When Zr3Co3Ga (Cmcm) is calculated with PBEsol with the coupling to phonons, the Sommerfeld coefficient γ is 17.70 mJ/(mol K²). When As3Se2 (R-3m) is calculated with PBEsol with the coupling to phonons, the Sommerfeld coefficient γ is 8.45 mJ/(mol K²). When Zr4AlGe (I422) is calculated with PBEsol with the coupling to phonons, the Sommerfeld coefficient γ is 15.49 mJ/(mol K²). We ran PBEsol with the coupling to phonons on Hf3Os (I-42m) and found that its Sommerfeld coefficient γ is 25.14 mJ/(mol K²). When ZrTiN2 (R-3m) is calculated with PBEsol with the coupling to phonons, the Sommerfeld coefficient γ is 6.02 mJ/(mol K²). When Ta2Te (P4/nmm) is calculated with PBEsol with the coupling to phonons, the Sommerfeld coefficient γ is 11.95 mJ/(mol K²).